r²SCAN run on HfTaWB2 in Amm2 finished: V/N = 12.8 A^3/atom
Boltzmann equation in PET-MAD, on a structure that the potential relaxed and DFT didn't run on GaSiAsSe in P-6m2, temperature: 300 finished: ratio of coherences' conductivity κC to total lattice thermal conductivity at 300 K (Boltzmann equation, machine-learned force field) = 0.04 %, four-phonon scattering fraction for heat-carrying phonons at 300 K (BTE, MLIP) = 10.5 %, Λ50 at 300 K (phonon BTE, MLIP) = 206.4 nm, κL along a at 300 K (MLIP, BTE) = 65.96 W/m-K, κ_lat along the b axis at 300 K from the phonon Boltzmann equation with a machine-learned potential = 65.96 W/m-K, lattice thermal conductivity along [001] at 300 K obtained by solving the BTE with MLIP force constants = 1.62 W/m-K
r²SCAN run on CoO2 in Pnma finished: magnetic moment per atom = 0.00 μB per atom
derived from AMSET without the carriers' screening of phonons (r2SCAN's bands fitted to HSE06's, with spin-orbit coupling), and from the phonons' Boltzmann equation (r2SCAN) run on AgAuGaAlTe4 in I-4, temperature: 600, bands: hse06, carriers: holes, doping: 19 finished: p-type zT_max at 600 K with κ_lat extrapolated from 300 K = 1.46